wurtzite aluminium nitride (P6<sub>3</sub>mc), Pt-for-Al substitution (Pt<sub>Al</sub>), charge +1, spin 1, about C3v symmetry, nucleus: Al with 4 N at 1.87 to 1.89 Å, 3.18 Å from the atom with the most spin, mean of 6 alike; hybrid DFT (HSE06) (remark: the isotropic part lacks core polarization); ²⁷Al isotropic hyperfine coupling constant 2.70 MHz; ²⁷Al dipolar hyperfine coupling b (A<sub>∥</sub> = a<sub>iso</sub> + 2b) 0.86 MHz
sapphire (aluminum(III) oxide), Ir-for-Al substitution (Ir<sub>Al</sub>), charge +1, spin 1/2, about C3 symmetry, nucleus: Al with 6 O at 1.83 to 2.01 Å, 2.85 Å from the atom with the most spin, mean of 3 alike; hybrid DFT (HSE06) (remark: the isotropic part lacks core polarization); ²⁷Al isotropic hyperfine coupling constant 5.74 MHz; ²⁷Al dipolar hyperfine coupling b (A<sub>∥</sub> = a<sub>iso</sub> + 2b) 0.90 MHz